Computed values

## PtPd3P(110) (C2/m), 10.6 Å film
r2SCAN+SOC results
vacuum work function: 4.7 eV

## TbAg2Si2(100) (I4/mmm), 4.1 Å film
mBEEF results
vacuum work function: 4.1 eV

## CmAs(001) (Fm-3m), 5.8 Å film
optB86b-vdW+SOC results
remark: doubtful
vacuum work function: 3.6 eV

## Fr2NbBr6 (Fm-3m), (111) surface, 12.4 Å film
SCAN+rVV10 results
vacuum work function: 4.0 eV